{"compound": "BaSnTe2", "space_group": "P21/c", "method": "r2SCAN+rVV10", "elastic constant C11 [GPa]": 59.6, "elastic constant C12 [GPa]": 12.5, "elastic constant C13 [GPa]": 7.6, "elastic constant C22 [GPa]": 37.2, "elastic constant C23 [GPa]": 2.1, "elastic constant C33 [GPa]": 55.5}